DFT results

At the r2SCAN + spin-orbit coupling level, monoclinic iodine dioxide (space group P2_1/c) shows a VB spin splitting of 0.00 meV, a valence-band spin-splitting coefficient α of 0.00 eV Å, a conduction band spin-splitting energy of 0.00 meV and a spin-splitting parameter α of the conduction band of 0.00 eV Å.
According to r2SCAN + spin-orbit coupling, rhombohedral LuGaSe2 (space group R-3m) has a VB spin splitting of 0.00 meV, a valence-band spin-splitting coefficient α of 0.00 eV Å, a conduction band spin-splitting energy of 0.00 meV and a spin-splitting parameter α of the conduction band of 0.00 eV Å.
According to r2SCAN + spin-orbit coupling, 6H-cadmium iodide (space group P3m1) has a VB spin splitting of 0.00 meV, a conduction band spin-splitting energy of 0.00 meV and a spin-splitting parameter α of the conduction band of 0.08 eV Å.
At the r2SCAN + spin-orbit coupling level, C12H12N2O7 (space group P21212) shows a VB spin splitting of 0.00 meV and a conduction band spin-splitting energy of 0.00 meV.
At the r2SCAN + spin-orbit coupling level, trigonal Cs2Sc2TeSe3 (space group P3m1) shows a VB spin splitting of 0.00 meV and a conduction band spin-splitting energy of 0.00 meV.
According to r2SCAN + spin-orbit coupling, orthorhombic potassium heptafluorotantalate (space group Pnma) has a VB spin splitting of 0.00 meV, a valence-band spin-splitting coefficient α of 0.00 eV Å, a conduction band spin-splitting energy of 0.00 meV and a spin-splitting parameter α of the conduction band of 0.00 eV Å.
According to r2SCAN + spin-orbit coupling, trigonal Al3H7S (space group P3m1) has a VB spin splitting of 32 meV and a conduction band spin-splitting energy of 2 meV.
At the r2SCAN + spin-orbit coupling level, monoclinic BiAlO3 (space group C2/c) shows a VB spin splitting of 0.00 meV, a valence-band spin-splitting coefficient α of 0.00 eV Å, a conduction band spin-splitting energy of 0.00 meV and a spin-splitting parameter α of the conduction band of 0.00 eV Å.
According to r2SCAN + spin-orbit coupling, triclinic Hf2ON2 (space group P1) has a VB spin splitting of 0.00 meV, a valence-band spin-splitting coefficient α of 0.07 eV Å, a conduction band spin-splitting energy of 0.00 meV and a spin-splitting parameter α of the conduction band of 0.07 eV Å.
At the r2SCAN + spin-orbit coupling level, monoclinic LaBS3O12 (space group C2/c) shows a VB spin splitting of 0.00 meV, a valence-band spin-splitting coefficient α of 0.00 eV Å, a conduction band spin-splitting energy of 0.00 meV and a spin-splitting parameter α of the conduction band of 0.00 eV Å.
According to r2SCAN + spin-orbit coupling, monoclinic zinc tungstate (space group P2_1/c) has a VB spin splitting of 0.00 meV, a valence-band spin-splitting coefficient α of 0.00 eV Å, a conduction band spin-splitting energy of 0.00 meV and a spin-splitting parameter α of the conduction band of 0.00 eV Å.
According to r2SCAN + spin-orbit coupling, orthorhombic Cs2KLiTe2 (space group Ibam) has a VB spin splitting of 0.00 meV, a valence-band spin-splitting coefficient α of 0.00 eV Å, a conduction band spin-splitting energy of 0.00 meV and a spin-splitting parameter α of the conduction band of 0.00 eV Å.